{"formula": "the gas-phase dissociative ionization e⁻ + ScF2 → ScF + F⁺ + 2 e⁻", "xc": "CCSD(T)//ωB97X-D3(BJ)", "remark": "not checked against measurements", "thermodynamic energy threshold E_thr at 0 K [eV]": 23.76}